Within HSE06, a complex of a substitutional germanium atom and a substitutional zinc atom (GeSi–ZnSi) in c-Si (charge -1, spin 1/2, about Cs symmetry, nucleus: Si with 4 Si at 2.36 Å, 5.91 Å from the atom with the most spin, mean of 2 alike) (remark: sensitive to the k-mesh; the isotropic part lacks core polarization) is found to have a smallest-magnitude principal value of the ²⁹Si hyperfine tensor of -4.82 MHz, a ²⁹Si principal hyperfine coupling constant (intermediate in magnitude) of -5.16 MHz and a largest-magnitude principal component of A(²⁹Si) of -10.7 MHz.
One CH4 molecule in a-SiO2 with a low mass density (at the transition state in the bottleneck of one simulation cell, within a ring of 9 Si and 9 O, centered 2.6 Å from the nearest atom of the unperturbed glass, shortest contact H···O 2.38 Å) was studied in r²SCAN+rVV10 (remark: the glass is a bond-switching model), where its 13th highest guest harmonic frequency in the frozen-host approximation equals 110 1/cm.
Within HSE06-D3(BJ)//r²SCAN+rVV10, the reaction AlBr* + F* + HBr(g) → AlBr2* + HF(g) at a top Al atom (originally bonded to 5 F) on amorphous AlF3 (1.39 nm² cell) (remark: not checked against measurements; one site of one small amorphous model) is found to have a reaction energy of the ligand's uptake of 0.31 eV.
Ni2GeP (#57) (r2SCAN-optimized geometry, lattice parameters a > b > c) was studied in PBEsol, where its G/A (ballistic) across (111) equals 0.735 ×10¹⁵ S/m².
Within r2SCAN, a Zn atom (bonded to 4 O; 3.75 Å from the defect) at an O vacancy (charge +2; the missing O was bonded to 2 In and 1 Ga; nearest metals In at 2.5 Å, In at 2.6 Å, Ga at 2.6 Å, Ga at 3.2 Å and Zn at 3.2 Å) in a-InGaZnO4 (cooling rate 3 K/ps) (remark: not checked against measurements; a learned potential made the glass; without the cell's charged background, about 0.2 eV higher per unit of positive charge; with the core hole its sign may differ) is found to have an initial-state chemical shift of the Zn 1s binding energy from its mean in the defect-free film of -0.15 eV and an initial-state Zn 1s core-level binding energy shift relative to the same atom in the defect-free structure of 0.10 eV.
a polycrystalline bcc W interconnect line with no liner (trench twice as deep as wide, 295 K, diffuse walls, grains as long as the conductor is wide) was studied in LAK + a Boltzmann-Landauer line model (remark: not checked against measurements; some of the line model's inputs missed their lab checks), where its R_line per unit length at trench CD = 8 nm equals 3020 Ω/μm, its R_line per unit length at trench CD = 10 nm equals 1610 Ω/μm, its R_line per unit length at trench CD = 15 nm equals 519 Ω/μm, its R_line per unit length at trench CD = 20 nm equals 237 Ω/μm and its R_line per unit length at trench CD = 50 nm equals 22.1 Ω/μm.
Within B3LYP-D4/C-PCM, the second transition state in the aqueous cleavage of the Si-Si bond of SiH2(OH)-SiH2F (a cluster model of silicon) by water (3 further explicit waters, in pure water, associative path; at this point: Si-Si breaks and 2 H transfers) is found to have a Si–Si_LG distance (LG: leaving group) of 3.070 Å and an abs(ν_imag) of 111 1/cm.
Within transition-state theory on optB88-vdW//r²SCAN+rVV10, the reaction O-H* + HfCp2Me2 → O-Hf(C5H5)2Me* + CH4 (HfCp2Me2 = bis(cyclopentadienyl)dimethylhafnium) at a full inhibitor layer of acetic acid (bound by AcOH + OH* → C2H3O2* + H2O; 6.7 per nm²), less one molecule per cell, on amorphous HfO2 with 6.7 OH/nm² (cell footprint 1.19 nm², gas pressure set to 10 Pa) (remark: not checked against measurements; a surface atom is drawn up, over an unknown barrier; an unconfirmed saddle; one patch of a glass that a learned potential made; with estimated vibrations) is found to have an Arrhenius activation energy Ea with the adsorbed state as initial state, T = 250 °C of 1.29 eV, a common logarithm of the forward reaction rate coefficient (per second, from the adsorbed state) at 250 °C of -0.9, a decadic logarithm of the reverse reaction rate constant, k in s⁻¹, at 250 °C of -11.6 and a log10 γ (γ = reaction probability per collision) at 250 °C of -10.9.
Within r²SCAN + Boltzmann transport, N/Cu(111) (fcc Cu) at 5.6 N atoms/nm² after random deposition and annealing (2 structures sampled and averaged, surface repeat unit of 89 Å²) (remark: this method missed its lab check; some of the deposited atoms didn't stay) is found to have a 1 − p, with p the Fuchs specularity parameter (0 for specular reflection) of 0.870 and a one surface's contribution to (ρ − ρ0)d in a thick film of 10.14 μΩ cm nm.
Within r²SCAN on r²SCAN+rVV10 geometries, a Cl atom (bonded to Si, and to Ti of the surface; Cl-Si 2.24 Å, Cl-surface Ti 2.62 Å; one of 2 alike) of intact adsorbed Si2Cl6 on clean TiN(100) slab (at a coverage of 0.86/nm²) (remark: partly dissociated, with a bond stretched by over 18%) is found to have a ground-state q_Bader(Cl) of -0.73 e, an atoms-in-molecules (AIM) charge on Cl with the core vacancy present and its charge counted of -0.07 e and a gain in QTAIM electron population of the adsorbate due to the core hole (exaggerates the charge transfer) of 0.57.
A top Al atom (originally bonded to 3 O) carrying 3 dmae (the surface has 3 H on its O atoms; dmae = 2-dimethylaminoethoxide) on α-Al2O3 (0001), clean surface (1.37 nm² slab cell) was studied in r²SCAN+rVV10 (remark: a state may be metastable; crowded by its periodic images), where its q_Bader(Al) equals 2.61 e, its combined Bader charge of the ligands equals -2.60 e, its outward relaxation of the Al atom equals 1.18 Å, its minimum bond length of the Al atom to the surface equals 1.86 Å and its remaining back-bond count of the Al atom to the surface equals 3.
Within rev-vdW-DF2 with HSE06 band edges, an arsenic atom occupying a silicon lattice site (AsSi) in zircon-type ZrSiO4 (using elemental reference phases for the atomic chemical potentials) (remark: not checked against measurements) is found to have a formation energy with the Fermi level at midgap of 5.79 eV and an equilibrium charge state for a mid-gap Fermi level of 1 e.